| formula | space group | case | functional | remark | result | measured |
|---|---|---|---|---|---|---|
| SrW2Ni | No. 11 | - | r2SCAN | the magnetic order is undecided | largest atomic moment 0.19 μB; magnetisation 0.00 T; size of the spin polarisation at Fermi level 0.00 %; lead of parallel spins over the best other order -2 meV per magnetic atom | - |
| Na2NiH6 | No. 225 | - | r2SCAN | - | net moment 0.00 μB/atom | - |
| ZnBeTe2 | No. 33 | - | r2SCAN+rVV10 | - | net moment 0.00 μB/atom | - |
| MgMn2Se3 | No. 193 | - | r2SCAN | - | density 5.11 g/cm³; energy above competing phases 30 meV/atom; cohesive energy 3.71 eV/atom | - |
| MnAlF7 | No. 74 | - | r2SCAN | - | mass that the first step gives off as F2 8.8 % | - |
| Fe2MnAl | No. 38 | - | r2SCAN | - | energy of formation -0.15 eV/atom | - |
| Ni5Mn4Al6Ge3O24 | C2/m | - | r2SCAN | - | bulk modulus 199 GPa | - |
| CsLi3Ge4 | No. 215 | - | r2SCAN | - | net moment 0.00 μB/atom | - |
| Ba2TeSe | No. 166 | - | r2SCAN+rVV10 | - | shear modulus 21 GPa; Young's modulus 52 GPa | - |
| Sr3CoNbN4 | No. 2 | - | r2SCAN | - | largest atomic moment 1.73 μB; magnetisation 0.00 T; lead of parallel spins over the best other order -4 meV per magnetic atom | - |
| CrMoO4 | No. 65 | - | r2SCAN+U | - | bulk modulus 240 GPa | - |
| orthorhombic osmium diboride | No. 59 | - | r2SCAN | - | density 12.82 g/cm³; energy above competing phases -4 meV/atom; cohesive energy 7.07 eV/atom; states at Fermi level 0.18 per eV per atom | density = 12.83 g/cm³ (orthorhombic, theoretical density from lattice) |
| NbSi2N4 | No. 194 | - | r2SCAN | - | net moment 0.00 μB/atom | - |
| AlSi2Bi | No. 139 | - | r2SCAN+rVV10 | - | density 5.37 g/cm³; energy above competing phases 379 meV/atom; cohesive energy 3.60 eV/atom; states at Fermi level 0.40 per eV per atom | - |
| CrHfNSe2 | P321 | - | r2SCAN+rVV10 | the magnetic order is undecided | net moment 0.60 μB/atom | - |
| CoCu7 | No. 225 | - | r2SCAN | - | largest atomic moment 1.85 μB; magnetisation 0.00 T; size of the spin polarisation at Fermi level 0.00 %; lead of parallel spins over the best other order -16 meV per magnetic atom | - |
| CuInZrTe4 | No. 6 | - | r2SCAN+rVV10 | - | calculated least direct gap 0.40 eV | - |
| Zn2N | No. 166 | - | r2SCAN | - | energy of formation 0.06 eV/atom | - |
| LiBeP | No. 186 | - | r2SCAN | - | density 2.16 g/cm³; energy above competing phases 45 meV/atom; cohesive energy 3.54 eV/atom | LiBeP (anti-PbFCl type, P4/nmm): density = 1.98 g/cm³ |
| Tl2Ba2GeSe5 | No. 71 | - | r2SCAN | - | net moment 0.00 μB/atom | - |
| Mg2TaO4 | No. 1 | - | r2SCAN | - | energy of formation -2.91 eV/atom | - |
| Mn3Ni4Ge | No. 123 | - | r2SCAN | the magnetic order is undecided | net moment 1.76 μB/atom | - |
| Co2TaO5 | P-1 | - | HSE06 | - | volume 10.3 Å³/atom | - |
| DyAl2PBr6 | No. 2 | - | r2SCAN+rVV10 | 4f moments left out | net moment 0.00 μB/atom | - |
| Rb7TlGe7SiTe12 | P1 | - | HSE06 | - | calculated least direct gap 1.73 eV; calculated band gap with spin-orbit coupling 1.62 eV | - |
| MnNb7S4 | No. 99 | double counting: fixed, bands: pbesol, kelvin: 600 | PBEsol+DMFT at 600 K with a fixed double counting | - | magnetic ions' share of the states at the poorer edge of the gap by DMFT, taken as 0 if there is no gap or a wide band sets it 0.00 % | - |
| Ca3C3Se | No. 187 | - | r2SCAN | - | shear modulus 32 GPa; Young's modulus 83 GPa | - |
| ZrWO5 | No. 9 | - | r2SCAN+rVV10 | - | density 6.91 g/cm³; energy above competing phases 86 meV/atom; cohesive energy 6.97 eV/atom | - |
| Mn5Pd4Sn3 | No. 139 | - | r2SCAN | - | shear modulus 26 GPa; Young's modulus 73 GPa | - |
| V6ZnIn | No. 123 | (113) face | r2SCAN | - | surface energy 2.09 J/m2 | - |
| Be3WN4 | No. 186 | - | r2SCAN | - | energy of formation -0.98 eV/atom | - |
| Na12Mg2W3O17 | No. 2 | (01-1) face | r2SCAN+rVV10 | - | surface energy 0.87 J/m2 | - |